{"formula": "amorphous InGaZnO4 (cooled at 270 K/ps)", "case": "O atom (bonded to 1 In, 1 Ga and 2 Zn; 2.39 Å from the defect) at interstitial H (charge -1; as H on metal; nearest metals Ga at 1.6 Å, Ga at 2.2 Å, In at 2.2 Å, Ga at 2.8 Å and Zn at 3.0 Å)", "xc": "r2SCAN meta-GGA", "remark": "such values missed their lab check; a learned potential made the glass; usually not the lowest form at this charge", "¹⁷O NMR quadrupolar coupling parameter C_Q [MHz]": -2.32, "η (EFG)": 0.51}